AgCu2Al3O6 [C2/m] (-1% biaxial strain in the (001) plane) was studied in revPBE+D3(BJ), where its hole mass (harmonic mean over directions) equals 1.432 m_e.
trigonal InAlN2 [#156] (+1.5% biaxial strain parallel to (0001)) was studied in LDA, where its lattice constant a equals 3.333 Å, its lattice constant c equals 5.363 Å, its density equals 5.467 g/cm³, its mean distance to the nearest neighbour equals 1.951 Å, its shortest distance from N to its first shell of neighbours equals 1.859 Å and its longest distance from N to its first shell of neighbours equals 2.165 Å.
A two-dimensional crystal of arsenic triiodide (AsI3) (under an in-plane biaxial strain of +1%) was studied in HSE06@PBE, where its calculated smallest direct gap equals 2.968 eV.
Within LDA, hexagonal gallium nitride (GaN) [#194] (pressurized to 1.5 GPa) is found to have a hole mass (harmonic mean over directions) of 1.502 m_e. As measured, GaN (hexagonal, P63mc) at ambient pressure has a hole mass of 0.8 m_e (300 K).
Within MACE-MPA-0 (machine-learned potential), MoSi3C4 [Cm] is found to have a lowest optical phonon at the zone centre (negative if imaginary) of 107.8 cm⁻¹.
ScInAl2N4 [P3m1] was studied in PBE, where its calculated smallest direct gap equals 1.664 eV.
Within PBE, tetragonal La2TiVO6 [#123] is found to have a net moment of 0.17 μB per atom.
Within PET-MAD-S 1.6 (machine-learned potential), orthorhombic CdBeSSe [#25] is found to have a lowest optical phonon at the zone centre (negative if imaginary) of 86.31 cm⁻¹.